{"formula": "the reaction Rh(EtCp)(CO)2* → Rh(CO)2* + (EtCp)* on Rh(111) precovered with 10.2 H per nm²", "case": "1.57 nm² cell", "xc": "harmonic transition-state theory on rev-vdW-DF2", "remark": "this method missed its lab check on clean surfaces' barriers; DFT didn't follow the whole path; may be too fast, as any rise to the separated fragments isn't counted", "log10 of the forward rate constant in s⁻¹ (200 °C)": 5.7, "log10 of the forward rate constant in s⁻¹ (300 °C)": 7.0, "log10 of the forward rate constant in s⁻¹ (400 °C)": 8.0, "log10 of the reaction probability per collision from the gas (300 °C, if the layer doesn't block it)": 0.0}